Al(CH3CH(CH2)CH3)2(CH3) adsorbed on Al-terminated D023-ZrAl3(110) | optB88-vdW//rev-vdW-DF2 (remark: the same calculation in rev-vdW-DF2 missed its lab check on binding energies; some starts fell apart, so it may be short-lived) | harmonic free energy of adsorption at 10 Pa (200 °C) 0.10 eV | harmonic free energy of adsorption at 10 Pa (300 °C) 0.42 eV | harmonic free energy of adsorption at 10 Pa (400 °C) 0.73 eV
SiH3Br adsorbed on the (010) surface of ScSi with mixed Sc/Si termination (lattice parameters c < a < b) | r2SCAN+rVV10//rev-vdW-DF2 (remark: the same calculation in rev-vdW-DF2 missed its lab check on binding energies; some starts fell apart, so it may be short-lived) | harmonic free energy of adsorption at 10 Pa (200 °C) -0.61 eV | harmonic free energy of adsorption at 10 Pa (300 °C) -0.36 eV | harmonic free energy of adsorption at 10 Pa (400 °C) -0.12 eV